MoCoSi in P-62m
functional: PBEsol
arithmetic mean of the Voigt and Reuss shear moduli: 122.3 GPa
Hill-averaged Young's modulus: 317.2 GPa
elastic stiffness coefficient c11: 419.7 GPa
elastic stiffness coefficient c12: 154.2 GPa
elastic stiffness coefficient c13: 211.8 GPa
elastic stiffness coefficient c33: 343.6 GPa

RbMg4Sb3 in P4/mmm
functional: PET-MAD-S 1.6+D3(BJ) (machine-learned potential)
arithmetic mean of the Voigt and Reuss shear moduli: 16.51 GPa
Hill-averaged Young's modulus: 40.85 GPa
elastic stiffness coefficient c11: 66.13 GPa
elastic stiffness coefficient c12: 9.79 GPa
elastic stiffness coefficient c13: 11.61 GPa
elastic stiffness coefficient c33: 40.22 GPa